Calculations on the initial uptake of TaCl5 after the inhibitor (dimethylamino)trimethylsilane (100 Pa; a layer with a one-molecule gap in each cell wherever it stays, which leaves SiOCH with none) on Cu(111) (bare) versus SiOCH, represented by methylated amorphous SiO$_{2}$ with 2.8 Si–CH$_{3}$ and 1.4 OH per nm² (precursor at 10 Pa) with transition-state theory on rev-vdW-DF2//r²SCAN+rVV10 (no better than guessing on published processes) (remark: this method missed its lab check on sticking probabilities; first steps on ideal surfaces, not a film's selectivity; one patch of a glass that a learned potential made; the limits are for a further step that takes 1 s or no time; the slab may have a lower form; this approach missed its lab check on selectivity) yield a lower limit of log10 of the uptake rate on Cu(111) over that on SiOCH (250 °C) of -2.8, a lower limit of log10 of the uptake rate on Cu(111) over that on SiOCH (400 °C) of -4.8, a lower limit of log10 of the uptake rate on Cu(111) over that on SiOCH (550 °C) of -6.1, a upper limit of log10 of the uptake rate on Cu(111) over that on SiOCH (250 °C) of 2.3, a upper limit of log10 of the uptake rate on Cu(111) over that on SiOCH (400 °C) of 2.7 and a upper limit of log10 of the uptake rate on Cu(111) over that on SiOCH (550 °C) of 2.8.